DFT results

- 2H-tungsten ditelluride: r2SCAN+rVV10 magnetization M 0.0 μB per atom
- PdAs₂ (palladium diarsenide) (space group #205): anisotropic Eliashberg theory in r2SCAN T_c (anisotropic Eliashberg, r2SCAN) 0.0 K
- 1T-zirconium disulfide: r2SCAN+rVV10 heat of formation -1.8 eV/atom [lab value: formation enthalpy -135.3 kcal/mol (298 K)]
- CaCu5 (space group P6/mmm): DFT-r2SCAN electrical resistivity due to phonon scattering at 300 K in the direction of highest conductivity (r²SCAN plus any spin-orbit coupling correction) 3.89 uOhm cm
- post-perovskite CaPtO₃: DFT-HSE06 calculated band-gap energy 3.1 eV
- Nd₂MgGe₂ (space group #127): anisotropic Eliashberg theory in r2SCAN T_c (anisotropic Eliashberg, r2SCAN) 0.0 K
- InAlSb2 (space group I-42d), temperature: 900, bands: hse06, carriers: holes, doping: 19: phonons at Γ and the response to a field (r2SCAN+rVV10) relative permittivity ε_r (static, AMSET input) 13.8, effective polar optical phonon energy 24 meV
- ThCu₂In (space group #225): DFT-r2SCAN clean-limit coherence length (r2SCAN) 766 nm, intrinsic London penetration depth calculated with r²SCAN 45 nm, electron–phonon coupling constant times mean square phonon energy in r2SCAN 54 meV², logarithmic moment ω_log of the Eliashberg spectral function at the r2SCAN level 7.4 meV
- In₂S₅ (space group #15): HSE06+D3 calculated smallest direct gap 2.00 eV, calculated energy gap including spin-orbit interaction 2.00 eV, ρ 4.03 g/cm³, energy relative to competing phases 80 meV/atom
- Na₂SO₄ (sodium sulfate) (space group #227): DFT-r2SCAN incompressibility 68 GPa [lab value: Na2SO4 (thenardite, Fddd): bulk modulus 43.4 GPa (single crystal, 298 K, adiabatic)]
- alpha-Na₂PtO₃: DFT-r2SCAN ρ 7.16 g/cm³, energy relative to competing phases 6 meV/atom, E_coh per atom 4.06 eV/atom
- Ca3BN3 (space group P4/mmm): DFT-r2SCAN magnetization M 0.0 μB per atom
- Ti₂GeN (space group #194): DFT-r2SCAN G 95 GPa, elastic modulus (E) 242 GPa
- AgCu₂SbS₄ (space group #121): DFT-r2SCAN cutoff MFP giving half of the total lattice thermal conductivity at 300 K by the BTE with the r2SCAN meta-GGA 22.5 nm, 4ph scattering rate Γ_4ph normalised by the total rate for heat-carrying modes at 300 K (BTE with r2SCAN force constants) 30.7 %
- Y2HfO5 (space group Cmcm): HSE06+D3 calculated smallest direct gap 5.99 eV, ρ 5.98 g/cm³, energy relative to competing phases 71 meV/atom
- CuInTeS(010) slab (space group #9): DFT-r2SCAN surface energy γ 0.4 J m⁻²
- Fe13Ga3 (space group Pm-3m): DFT-r2SCAN width of the photon-energy interval showing hyperbolic behaviour 0.00 eV, chroma √(a*² + b*²) 2, CIELAB lightness 78, a* -2, b* 1, smallest eigenvalue of the plasma frequency tensor 5.01 eV
- Sc2SiTe (space group R-3m): Meep, on r2SCAN wire-grid polarizer extinction ratio at 193 nm 19.8 dB, wire-grid polarizer transmittance at 193 nm 28 %
- YZrN₂ (space group #166), gap: HSE06: an index that was given by hand (remark: with an index that was given by hand) reticle-induced offset in best focus between two pitches 6.2 nm, thickness giving an optical density (OD) of 3 at a wavelength of 193 nm 86 nm, contrast for dense lines and spaces on the mask 98.8 %, n (film, λ = 193 nm) 1.66
- Sr₂PdO₃ (space group #15): DFT-HSE06 calculated smallest direct gap 2.28 eV, calculated energy gap including spin-orbit interaction 2.23 eV, ρ 6.07 g/cm³, energy relative to competing phases -37 meV/atom [lab value: Sr2PdO3 (Immm): density 6.06 g/cm³ (X-ray density, X-ray powder diffraction)]
- Mg₂BiN (space group #166): DFT-r2SCAN ρ 6.41 g/cm³, energy relative to competing phases 29 meV/atom, E_coh per atom 3.24 eV/atom, total density of states (TDOS) at E_F 0.10 per eV per atom
- double perovskite Sr₂NdBiO₆: Boltzmann equation in the hybrid HSE06 proportion of κ_lat carried by interband phonon tunnelling at 300 K in HSE06 18.73 %, HSE06 Boltzmann-transport lattice thermal conductivity anisotropy (highest/lowest direction) at 300 K 1.15, smallest principal value of the HSE06 BTE lattice thermal conductivity tensor at 300 K 2.22 W m⁻¹ K⁻¹, average frequency-normalised phonon broadening at 300 K at the HSE06 level 3.8 %, mean phonon thermal conductivity at 300 K from Boltzmann transport with the HSE06 hybrid functional 2.36 W m⁻¹ K⁻¹
- L21 ScCu₂In: DFT-r2SCAN G 52 GPa, elastic modulus (E) 135 GPa
- Ba₄Hf₃O₁₀ (space group #139): DFT-HSE06 calculated band-gap energy 5.2 eV